First-principles data

- KSnS4 (P2_1/c): HSE06 calculated Eg^dir 2.37 eV, calculated band gap in the presence of spin-orbit coupling 2.31 eV, calculated smallest same-k valence-to-conduction gap with SOC 2.37 eV; vs observed: band gap = 2.16 eV (monoclinic)
- AgPdRhF6 (P42nm): HSE06 calculated Eg^dir 1.99 eV